Crystal, System, Functional, Remark, Log10 of the uptake rate on Mo(110) over that on H-terminated SiC (150 °C), Log10 of the uptake rate on Mo(110) over that on H-terminated SiC (250 °C), Log10 of the uptake rate on Mo(110) over that on H-terminated SiC (350 °C)
"bare Mo(110) versus 4H-SiC(0001), with one H on each top Si atom", "initial uptake of Mo(CO)6 with no inhibitor, 10 Pa precursor partial pressure", transition-state theory on rev-vdW-DF2//r2SCAN+rVV10 (no better than guessing on published processes), "this method missed its lab check on sticking probabilities; first steps on ideal surfaces, not a film's selectivity; this approach missed its lab check on selectivity; uptake on H-terminated SiC may be too low; uptake on Mo(110) may be too high", 19.3, 16.1, 13.9